DFT results

tetragonal Sn3Ge7 [I-4m2]; GGA-PBEsol; density of electronic states g(E) within roughly 0.4 eV on either side of the Fermi level 0.124 states/eV per atom
LaScNi4 [F-43m], Zr substituting for Sc, 1 in 4; HSEsol; density of electronic states g(E) within roughly 0.4 eV on either side of the Fermi level 0.419 states/eV per atom
tetragonal Ti3Mo2Al [P4/mmm], neutral Al-on-Mo antisite defect, supercell of 24 atoms; r2SCAN+rVV10; density of electronic states g(E) within roughly 0.4 eV on either side of the Fermi level 0.867 states/eV per atom
Ga5AlN3As3 [P31m], Ge substituting for As (next to 1 Al and 3 Ga), 1 in 9; LDA; density of electronic states g(E) within roughly 0.4 eV on either side of the Fermi level 0.157 states/eV per atom
tetragonal Sc2InS4 [I41/amd], O replacing S, substituted fraction x = 1/16; GGA-PBEsol; density of electronic states g(E) within roughly 0.4 eV on either side of the Fermi level 0.306 states/eV per atom
orthorhombic CaSb2 [Fddd]; HSE (remark: doubtful); density of electronic states g(E) within roughly 0.4 eV on either side of the Fermi level 0.247 states/eV per atom
Ag5Cu4 [P-3m1], neutral Cu vacancy (next to 3 Ag and 9 Cu), 36-atom cell; HSE; density of electronic states g(E) within roughly 0.4 eV on either side of the Fermi level 0.235 states/eV per atom
VO2(R), Ag replacing vanadium, substituted fraction x = 1/8; OFR2; density of electronic states g(E) within roughly 0.4 eV on either side of the Fermi level 0.337 states/eV per atom; near-E_F spin polarization 83.12 %; net μ_spin per cell 4 μB; largest local spin magnetic moment μ_spin 1.321 μB
hexagonal LaPd3In2 [P63/mmc]; BEEF-vdW; density of electronic states g(E) within roughly 0.4 eV on either side of the Fermi level 0.537 states/eV per atom
YZrHCl [R3m], Sc substituting for Y, 1 in 7; r²SCAN; density of electronic states g(E) within roughly 0.4 eV on either side of the Fermi level 0.820 states/eV per atom
tetragonal NbV5C4 [P4/m]; r2SCAN-L; density of electronic states g(E) within roughly 0.4 eV on either side of the Fermi level 0.554 states/eV per atom; formation energy referenced to the P4/mbm phases of Nb3C2 and V3C2 92.08 meV/atom
orthorhombic Na2CoS2 [Ibam], Sb replacing S, substituted fraction x = 1/12; GGA-PBEsol; density of electronic states g(E) within roughly 0.4 eV on either side of the Fermi level 0.644 states/eV per atom; near-E_F spin polarization -30.51 %; net μ_spin per cell 11.85 μB; largest local spin magnetic moment μ_spin 2.050 μB
hexagonal HfRh6Ge3P [P-6m2]; r2SCAN+rVV10; density of electronic states g(E) within roughly 0.4 eV on either side of the Fermi level 0.445 states/eV per atom
monoclinic Hf4Zr2CN5 [C2/m]; r2SCAN+SOC; density of electronic states g(E) within roughly 0.4 eV on either side of the Fermi level 0.277 states/eV per atom
rhombohedral Ti4WAl2C3 [R3m], neutral W-on-Ti antisite defect (site 3 of 4), supercell of 40 atoms; r2SCAN+SOC; density of electronic states g(E) within roughly 0.4 eV on either side of the Fermi level 0.376 states/eV per atom
Mg4IrCu [P4/mmm]; AM05; density of electronic states g(E) within roughly 0.4 eV on either side of the Fermi level 0.296 states/eV per atom
rhombohedral Zr3Pt4 [R-3], Al replacing Pt (site 1 of 3), substituted fraction x = 1/16; HSE; density of electronic states g(E) within roughly 0.4 eV on either side of the Fermi level 0.428 states/eV per atom
cubic Ni4AgIn [F-43m], Au replacing Ag, substituted fraction x = 1/4; vdW-DF3-opt1 (remark: not the ground state; doubtful); density of electronic states g(E) within roughly 0.4 eV on either side of the Fermi level 1.020 states/eV per atom
monoclinic Hf2TiN3 [P21/m], C replacing N (next to 5 Hf and 1 Ti), substituted fraction x = 1/12; HSEsol; density of electronic states g(E) within roughly 0.4 eV on either side of the Fermi level 0.287 states/eV per atom
Zr2AuAg [I4/mmm], In substituting for Au, 1 in 8; GGA-PBEsol; density of electronic states g(E) within roughly 0.4 eV on either side of the Fermi level 0.916 states/eV per atom
hexagonal CaPt3PdB [P6/mmm], In replacing Pd, substituted fraction x = 1/6; r²SCAN; density of electronic states g(E) within roughly 0.4 eV on either side of the Fermi level 0.351 states/eV per atom
Sc8Se [P-62m], neutral Sc vacancy (13-fold site), 27-atom cell; vdW-DF3-opt2; density of electronic states g(E) within roughly 0.4 eV on either side of the Fermi level 1.325 states/eV per atom
tetragonal Au5Ag4 [I4/mmm]; LDA; density of electronic states g(E) within roughly 0.4 eV on either side of the Fermi level 0.283 states/eV per atom
monoclinic Ni3Al8 [C2/m], neutral Al vacancy (site 4 of 4), supercell of 33 atoms; MVS; density of electronic states g(E) within roughly 0.4 eV on either side of the Fermi level 0.439 states/eV per atom
NbAu2 [P6/mmm], Ni substituting for Nb, 1 in 9; HSE; density of electronic states g(E) within roughly 0.4 eV on either side of the Fermi level 0.310 states/eV per atom
cubic Cu2In [Fd-3m], Cd replacing In, substituted fraction x = 1/8; HSE (remark: doubtful); density of electronic states g(E) within roughly 0.4 eV on either side of the Fermi level 0.299 states/eV per atom
triclinic Pd3As [P1], Si replacing As, substituted fraction x = 1/8; r2SCAN-L; density of electronic states g(E) within roughly 0.4 eV on either side of the Fermi level 0.450 states/eV per atom
orthorhombic Mg3ZrPt2 [Pmc21], neutral interstitial C, supercell of 24 atoms; r²SCAN; density of electronic states g(E) within roughly 0.4 eV on either side of the Fermi level 0.396 states/eV per atom
α-FeSi2; MS-B86bl; density of electronic states g(E) within roughly 0.4 eV on either side of the Fermi level 0.375 states/eV per atom
tetragonal Zr2Nb2CN [P4mm], Hf replacing Zr (next to 1 N), 12.5% Hf doping; r²SCAN; density of electronic states g(E) within roughly 0.4 eV on either side of the Fermi level 0.640 states/eV per atom
monoclinic HfZrTiTe6 [Cm]; rev-vdW-DF2; density of electronic states g(E) within roughly 0.4 eV on either side of the Fermi level 0.421 states/eV per atom
La2Rh3Ge [R-3m], neutral Rh-on-Ge antisite, 24-atom cell; HSE; density of electronic states g(E) within roughly 0.4 eV on either side of the Fermi level 0.393 states/eV per atom